Computed values

Within rev-vdW-DF2, an ordered monolayer of the aminosilane C22H49NSi (O-H* + R-SiMe2(NMe2) → O-SiMe2R* + HNMe2, R = octadecyl) on α-cristobalite SiO<sub>2</sub>(101) surface with 4.9 single silanol groups per nm² (molecular coverage 2.45 nm⁻², 2 per periodic cell) (remark: this kind of calculation missed its lab check) is found to have a height of the monolayer's topmost atom above that of the uncoated surface, excluding hydrogen atoms of 12.3 Å. Within DFT-r2SCAN, an O atom (bonded to 1 In, 1 Ga and 2 Zn; 3.49 Å from the defect) at interstitial H (charge -1; as a hydroxyl; nearest metals Ga at 2.4 Å, In at 2.7 Å, In at 2.8 Å, Zn at 3.0 Å and In at 3.0 Å) in amorphous 1:1:2 indium-gallium-zinc oxide (remark: such values missed their lab check; a learned potential made the glass; it may ionize in a larger cell; metals trap two of the electrons, and in HSE06 such forms are almost never as stable as charge +1; includes a lasting rearrangement of the glass) is found to have a C_Q(¹⁷O) of -1.65 MHz and an electric field gradient asymmetry parameter of 0.85. Ru (space group P63/mmc) (in compression along [2-1-10], other stresses relaxed) was studied in RPBE (remark: not checked against measurements; in r2SCAN an instability sets in before the peak), where its ideal strength in compression (first peak of true stress vs. strain) equals 110.7 GPa and its compressive engineering strain at peak stress equals 15.3 %. Within DFT-PBEsol, single-layer GeS with the SnS-type structure (at +4% strain along the zigzag axis with the other axis held, in a form with no polar shift, on the polar form's lattice) (remark: not checked against measurements) is found to have a total energy with respect to the polar structure of 98.82 meV per 4-atom cell. Hf on Si's site paired with one Si vacancy in HfSi2 (space group Cmcm) was studied in RPBE + transition-state theory with r2SCAN vibrations (remark: the same calculation in r2SCAN missed its lab check on diffusion in compounds), where its log10 of the defect diffusion coefficient along the b axis in cm²/s at 300 °C equals -19.9. Within r2SCAN+rVV10, (Li, Hf)-codoped w-GaN with Li on 2.08% and Hf on 4.17% of cation sites (0 GPa, Ga<sub>45</sub>Hf<sub>2</sub>LiN<sub>48</sub> quasirandom supercell, single configuration) is found to have an effective number of nearest neighbors of Ga of 4.0, an average bond length of Ga of 1.946 Å, an effective number of nearest neighbors of Hf of 4.0, an average bond length of Hf of 2.035 Å, an effective number of nearest neighbors of Li of 4.0 and an average bond length of Li of 2.027 Å. A surface O atom (bonded to H and 2 Al; donating an H bond to O; 2.5 Å below the adsorbate-free surface's top heavy atom) beside intact adsorbed thiophene on amorphous Al<sub>2</sub>O<sub>3</sub> surface with OH at an areal density of 7.2 nm⁻² (areal coverage of 0.90 per square nanometer) was studied in r2SCAN+rVV10 (remark: one small patch, and a learned potential made the glass; the surface is metastable, as it has a lower form; a bond of the surface opens), where its bonded O–H distance equals 1.04 Å, its minimum O–Al bond length equals 1.78 Å, its maximum bond distance r<sub>max</sub>(O–Al) equals 1.79 Å and its H···acceptor distance of the hydrogen bond donated to O equals 1.52 Å. Within LAK on r2SCAN geometries, an O atom (bonded to 3 Ga; 3.47 Å from the defect) at an O vacancy holding one H (charge +1; as H on metal; the missing O was bonded to 3 Ga; nearest metals Ga at 2.0 Å, Ga at 2.2 Å, Ga at 2.7 Å, Ga at 3.0 Å and Ga at 3.3 Å) in In-Ga-O in the amorphous phase (In:Ga at. ratio 1:5) (remark: such values missed their lab check; a learned potential made the glass; includes a lasting rearrangement of the glass) is found to have a C_Q(¹⁷O) of 4.89 MHz. Within ωB97M-V/C-PCM//B3LYP-D4 with no outer waters and a literature proton hydration energy, the deprotonation of [CrF<sub>3</sub>(H<sub>2</sub>O)<sub>3</sub>] to [CrF<sub>3</sub>(OH)(H<sub>2</sub>O)<sub>2</sub>]⁻ and H⁺ in aqueous solution (remark: the same calculation in ωB97M-V/SMD missed its lab check; a structure keeps a stray imaginary mode) is found to have a −log₁₀ K<sub>a</sub> (T = 25 °C) of 7.3. Within HSE06 ΔSCF on r2SCAN+rVV10 geometries, an In atom (in C10H14InO4; bonded to 4 O, and to 2 O of the surface) of the adsorbed product of the step O-H* + In(acac)3 → O-In(acac)2* + Hacac on amorphous InGaZnO<sub>4</sub> surface with OH at an areal density of 6.9 nm⁻² (areal coverage of 0.86 per square nanometer) (remark: its lab check passed, but had no case like this; one small patch, and a learned potential made the glass; the surface is metastable, as it has a lower form; its calibration, in a metal, may not carry over; the product may have lower forms) is found to have an In 3d5/2 binding energy (referenced to the vacuum level of the adsorbate-free surface, calibrated to one measured line) of 449.61 eV. MoCl5 adsorbed on a full inhibitor layer of (dimethylamino)trimethylsilane (bound by SiMe3(NMe2) + H* → SiC3H9* + C2H7N; 2.0 per nm²), less one molecule per cell, on OH/NH-covered β-Si<sub>3</sub>N<sub>4</sub>(0001), with 6.0 OH nm⁻² and 6.0 NH nm⁻² (lateral cell area: 1.50 nm²) was studied in optB88-vdW//r2SCAN+rVV10 (remark: not checked against measurements; the slab has a lower form), where its molecular adsorption energy, E(surface + molecule) − E(surface) − E(molecule) equals -1.46 eV. Within r2SCAN with semicore states, an O atom (bonded to 2 In, 1 Ga and 1 Zn at 2.03 to 2.24 Å) in amorphous In-Ga-Zn oxide (In:Ga:Zn = 3:2:1) (defect-free, quenched sample 2) (remark: such values missed their lab check; a learned potential made the glass) is found to have a C_Q(¹⁷O) of 3.01 MHz. Within HSE06 on r2SCAN+rVV10 geometries, Ba-doped m-HfO<sub>2</sub> (P21/c), 3.12 cat% Ba, with 1.56% compensating O vacancies (lattice-matched to the polar phase's (111) plane under +1% biaxial strain, own minimum-energy orientation, cation disorder from a single Hf<sub>31</sub>BaO<sub>63</sub> SQS) (remark: not checked against measurements) is found to have a shift of the highest occupied level from its position in the polar Pca2_1 film, using anion alignment of -0.02 eV and a conduction band minimum relative to that of the polar Pca21 film (aligned at the anions) of -0.05 eV. the gas-phase reaction MoCl5 + SiH(OSiH3)3 → MoHCl4 + SiCl(OSiH3)3 (second reactant: a molecular model of a hydride; surface modeled: silica) was studied in ωB97M-V//ωB97X-D3(BJ) (remark: not checked against measurements), where its ΔH of reaction at 298 K equals -59.6 kJ mol⁻¹, its Gibbs free energy of reaction at 100 °C and 1 bar equals -71.0 kJ mol⁻¹, its Gibbs free energy of reaction at 200 °C and 1 bar equals -73.2 kJ mol⁻¹, its Gibbs free energy of reaction at 300 °C and 1 bar equals -75.2 kJ mol⁻¹ and its Gibbs free energy of reaction at 400 °C and 1 bar equals -77.0 kJ mol⁻¹. Within HSE06 on r2SCAN+rVV10 geometries, 2H-WS<sub>2</sub> (P63/mmc) with 12.5% of the W atoms replaced by V (2.3×10²¹ cm⁻³) (bulk layered material, ordered neutral dopants, lattice constants fixed at pristine r2SCAN+rVV10 values, SOC neglected) (remark: not checked against measurements) is found to have an energy of the conduction valley at 0.25 of the way from K to H relative to the band edge (undoped host) of 0.125 eV. tin impurity at the CSL Σ5 (210)[001] symmetric tilt boundary in fcc rhodium (0.81 nm² per solute atom) was studied in DFT-PBEsol (remark: the same calculation in r2SCAN missed its lab check), where its impurity segregation energy from substitutional solution in bulk rhodium, energetically most favourable site (negative if bound) equals -0.69 eV. MoO2Cl2 adsorbed on a full inhibitor layer of acetylacetone (enol) (bound by Hacac → C5H7O2* + ½ H2; 2.4 per nm²) on clean Pt(111) surface (1.67 nm² periodic slab, gas held at 10 Pa) was studied in transition-state theory on rev-vdW-DF2//r2SCAN+rVV10 (remark: not checked against measurements; with estimated vibrations), where its log₁₀ of the equilibrium fractional surface coverage of the undissociated molecule at 400 °C, reactions excluded equals -9.2. Within ωB97X-D3(BJ), the vapor-phase abstraction reaction of InCl<sub>3</sub> with hydrogen atoms producing InCl<sub>2</sub> and HCl is found to have a length of the reacting In–Cl bond in the first reactant of 2.28 Å, an In–Cl Mayer bond order in the first reactant (reacting bond) of 1.06 and a Hirshfeld charge of In in the first reactant of 0.67 e. Within ωB97M-V/SMD//B3LYP-D4 with no outer waters, [La(NH<sub>3</sub>)(H<sub>2</sub>O)<sub>7</sub>]³⁺(aq) (SAP geometry, singlet spin state) is found to have a lanthanum–ammonia Wiberg bond order of 0.29, a minimum La–water Wiberg bond order of 0.25 and a maximum La–OH₂ Wiberg bond index of 0.27. Within DFT-HSE06, the Si self-interstitial in zincblende Si<sub>0.5</sub>Ge<sub>0.5</sub> (ordered-alloy cell, N↑ − N↓ equivalent to 1 μB with defect charge +1 and 0 μB with defect charge 0) (remark: one charge is never the lowest (negative U)) is found to have an ε(0/+1) − E<sub>v</sub> of 0.10 eV and an E<sub>c</sub> − ε(0/+1) of 0.99 eV. A Ge dopant on a Si site in CaF2-type CoSi<sub>2</sub> was studied in DFT-PBEsol (remark: not checked against measurements), where its hydrostatic strain-induced shift in formation energy at ΔV/V = -1.5% equals 50 meV, its hydrostatic strain-induced shift in formation energy at ΔV/V = +1.5% equals -48 meV, its formation energy relative to the unstrained crystal at -2% biaxial strain in the (001) plane equals 53 meV, its formation energy relative to the unstrained crystal at +2% biaxial strain in the (001) plane equals -49 meV, its ΔE^f (σ ∥ [100], ε = -1%) equals 8 meV and its ΔE^f (σ ∥ [100], ε = +1%) equals -8 meV. Within scalar-relativistic r2SCAN, an isolated pair of neutral Kr and Rb atoms (lowest electronic state found, relative to the separate atoms) (remark: not checked against measurements) is found to have an interaction energy ΔE<sub>int</sub> at 2.2 Å of 4.212 eV, an interaction energy ΔE<sub>int</sub> at 2.4 Å of 2.195 eV, an interaction energy ΔE<sub>int</sub> at 2.6 Å of 1.130 eV, an interaction energy ΔE<sub>int</sub> at 2.8 Å of 0.580 eV, an interaction energy ΔE<sub>int</sub> at 3 Å of 0.299 eV and an interaction energy ΔE<sub>int</sub> at 3.25 Å of 0.136 eV. an N dangling bond (backed by three Ga) with added F near the interface of Al2O3 on GaN(0001) (depth 1.3 Å in the GaN, N-polar (000-1) face against Al<sub>2</sub>O<sub>3</sub>, interface 2) was studied in DFT-r2SCAN (remark: one site in one model; the site was built around H, so may be tight; a lower structure may be missing; not checked against measurements), where its energy required to remove the F atom to a free neutral atom at fixed defect charge 0 equals 2.53 eV and its energy released on binding a free F atom when E<sub>F</sub> lies at the top of the GaN valence band equals 2.53 eV. Within a collision-limit estimate on r2SCAN-D4//PBE0-D3(BJ), the gas-phase reaction YBr2 → YBr + Br (remark: not checked against measurements) is found to have a log10 of an upper bound on the high-pressure rate constant in s⁻¹ at 200 °C of -33.4, a log10 of an upper bound on the high-pressure rate constant in s⁻¹ at 300 °C of -24.9 and a log10 of an upper bound on the high-pressure rate constant in s⁻¹ at 400 °C of -19.0. Within DFT (LDA), the wurtzite polymorph of AlN with P substituting for 8.33 of every 100 anions (supercell of Al<sub>48</sub>P<sub>4</sub>N<sub>44</sub>, σ<sub>ij</sub> = 0 for all components) (remark: the same calculation in HSE06 missed its lab check) is found to have a calculated band gap E<sub>g</sub> (counting any defect levels) of 3.50 eV. Within DFT-PBEsol, titanium osmium phosphide (TiOsP) (space group No. 189) (structure optimized with r2SCAN) is found to have a Fermi velocity averaged over the Fermi surface of 2.40 ×10⁵ m/s. The coherent twin boundary on (111) in CdTe (space group F-43m) (a rotation twin, under 2% compressive biaxial strain in the plane, repeated every 34 Å) was studied in HSE06 on r2SCAN geometries (remark: not checked against measurements), where its calculated energy gap E<sub>g</sub> of the pristine crystal (no fault) equals 1.505 eV. Within HSE06 (relaxed in HSE06), amorphous gallium zinc oxide (Ga:Zn = 1:5 in atomic ratio) with interstitial oxygen (at a site where it relaxes in charge state 0 to a peroxide ion, with O–Zn bonds of 1.90 and 1.97 Å on one O and 2.07 and 2.08 Å on the other) (remark: a learned potential made the glass; not checked against measurements, and a related check on crystals missed; one site in one model) is found to have an effective correlation energy U of -1.24 eV. intermetallic CuAl<sub>2</sub> (space group No. 140) was studied in PBEsol on rescaled r2SCAN geometries, where its E<sub>form</sub> equals -0.17 eV per atom. As measured, it has a formation enthalpy of -0.139 eV/atom (θ). Within r2SCAN+rVV10, polar orthorhombic Hf<sub>0.5</sub>Zr<sub>0.5</sub>O<sub>2</sub> (space group Pca2₁) (ε<sub>biax</sub> = -3%, (011) film, one Hf<sub>16</sub>Zr<sub>16</sub>O<sub>64</sub> SQS, monodomain, axes: 1 long, 3 along P (P = 0 in fluorite)) (remark: not checked against measurements) is found to have a clamped-film piezoelectric coefficient d<sub>33</sub>,f along the film normal of -0.99 pm/V. Within rev-vdW-DF2, Ta(CH<sub>3</sub>O)N* dissociation into Ta(CH<sub>3</sub>O)* and N* on the N-terminated ε-TaN(10-11) surface (remark: this method missed its lab check; the saddle has no imaginary mode on a rigid slab) is found to have an E<sub>a</sub> from the adsorbed reactant of 1.31 eV. Within LAK on r2SCAN geometries, an O atom (bonded to 2 In and 1 Zn; to 3 In and 1 Zn without the defect; 3.19 Å from the defect) at an O vacancy (charge 0; the missing O was bonded to 3 In and 1 Zn; nearest metals In at 1.7 Å, Zn at 1.8 Å, In at 2.2 Å, In at 3.0 Å and In at 3.3 Å) in In-Zn-O in the amorphous phase (In:Zn at. ratio 2:1) (remark: such values missed their lab check; a learned potential made the glass; it may ionize in a larger cell) is found to have a C_Q(¹⁷O) of -1.40 MHz.